Simulation summary

HSE06 on r2SCAN geometries predicts that a Zn atom (bonded to 4 O; 2.33 Å from the defect) at interstitial H (charge +1; as a hydroxyl; nearest metals Ga at 2.3 Å, Zn at 2.3 Å, Zn at 2.7 Å, Ga at 2.8 Å and In at 3.0 Å) in low-density non-crystalline InGaZnO<sub>4</sub> (mass density 5.53 g/cm³) (remark: such values missed their lab check; a learned potential made the glass) has a zinc-67 quadrupolar coupling C_Q of 16.7 MHz.